Simulation summary

* CsAgAu2Se2 [C2/c]: MS0 (remark: doubtful: it includes the strain energy of another functional's geometry) energy of formation -0.51 eV/atom
* TiNb3B4 [Pmm2]: r2SCAN+D3(BJ)-ATM (remark: doubtful: it includes the strain energy of another functional's geometry) energy of formation -0.88 eV/atom
* Ti2IrPtCu2Al2 [P-4m2]: PBEsol energy of formation -0.69 eV/atom
* Zr3Se2Te4 [P-3m1]: optB88-vdW energy of formation -1.10 eV/atom
* TaPt3Se8 [C2/m]: r2SCAN+D3(BJ) energy of formation -0.50 eV/atom
* FeCoAl2 [P4/mmm]: SevenNet-l3i5 (machine-learned potential) energy of formation -0.52 eV/atom
* Ca3V2O7 [I4/mmm]: r2SCAN+rVV10 (remark: doubtful: it includes the strain energy of another functional's geometry) energy of formation -3.11 eV/atom
* YTaN2O [P2_1/c]: r2SCAN energy of formation -2.26 eV/atom
* Y2ScGaN4 [C2/m]: PBEsol energy of formation -1.41 eV/atom
* Cu2HgGeS2Te2 [C2]: PBEsol energy of formation -0.20 eV/atom
* Ni2Ir2GeSi [P4/mmm]: MACE-MPA-0 (machine-learned potential) energy of formation -0.27 eV/atom
* Ca2UP2O10 [C2/m]: HSE06 energy of formation -2.95 eV/atom
* YPdAl5 [P4/mmm]: r2SCAN energy of formation -0.56 eV/atom
* Zn8S5Se2Te [P3m1]: LAK (remark: doubtful: it includes the strain energy of another functional's geometry) energy of formation -0.95 eV/atom
* La2CuAu3In4 [P-4m2]: LDA (remark: doubtful: it includes the strain energy of another functional's geometry) energy of formation -0.51 eV/atom
* CsRbK4I6 [C2/m]: PET-OMat-S (machine-learned potential) energy of formation -1.61 eV/atom
* Pt5Pd7 [Cm]: SevenNet-0 (machine-learned potential) energy of formation -0.02 eV/atom
* Ti4SnSiN2 [P-6m2]: RPA@r2SCAN energy of formation -1.13 eV/atom
* InNbS3 [P21/m]: MS0 (remark: doubtful: it includes the strain energy of another functional's geometry) energy of formation -0.69 eV/atom
* CsInHgSe2 [Cmme]: MACE-MPA-0 (machine-learned potential) energy of formation -0.43 eV/atom
* Pb2CdBeSe4 [P3m1]: LDA (remark: doubtful: it includes the strain energy of another functional's geometry) energy of formation -0.34 eV/atom
* PbGeAs2 [I-42d]: r2SCAN energy of formation 0.05 eV/atom
* CrCu7 [Fm-3m]: r2SCAN+rVV10 energy of formation 0.09 eV/atom
* TaCr2CN2 [P3m1]: PBEsol energy of formation -0.60 eV/atom
* Sn4AtI7 [Cm]: rVV10 energy of formation -0.85 eV/atom
* Ca2In6Cd [P-3m1]: MACE-MPA-0 (machine-learned potential) energy of formation -0.26 eV/atom
* HfMoPtS6 [P3m1]: r2SCAN (remark: doubtful: it includes the strain energy of another functional's geometry) energy of formation -0.94 eV/atom
* TaNb2W3Al2 [C2]: PBEsol energy of formation -0.12 eV/atom
* Pb2Te3 [P1]: PBEsol energy of formation -0.22 eV/atom
* V2CrMo [P4/mmm]: HSE06 energy of formation 0.19 eV/atom
* Sc3HfZn4 [P4/mmm]: optPBE-vdW energy of formation -0.34 eV/atom
* Ni2CoAl3 [P3m1]: PBEsol energy of formation -0.20 eV/atom